{"formula": "InSe on WSi2N4", "xc": "HSE06 with r2SCAN's spin-orbit shift", "computed band gap of WSi2N4 [eV]": 2.730, "computed band gap of InSe [eV]": 2.388}
{"formula": "As(01-12) contact to ML MoSSe (S side down)", "xc": "r2SCAN+rVV10", "energy per unit area to separate the interface into unrelaxed slabs [J m-2]": 0.384, "interfacial spacing [Å]": 3.181, "contact work function [eV]": 4.512, "vacuum level change (sheet-covered minus bare surface) [eV]": -0.531}